DFT results

fluorinated monoclinic HfO₂(1̄11) surface at a F coverage of 18.3 nm⁻², top Hf atom (originally bonded to already come out onto the surface, 6.3 Å from its site, and has 6 F) carrying 2 acnac (the surface has 2 F fewer; acnac = 4-iminopent-2-en-2-olate), on a reconstructed surface, cell area 1.31 nm² by r2SCAN+rVV10 (remark: the surface has many rebuilt forms, and lower ones may exist; the surface is metastable, as it has a lower form) → atoms-in-molecules (AIM) Bader charge of Hf 2.74 e, Q_Bader(ligands, total) -1.02 e, Δz(Hf), outward positive -0.26 Å, length of the shortest bond between Hf and a surface atom 2.18 Å, number of remaining Hf–surface bonds 3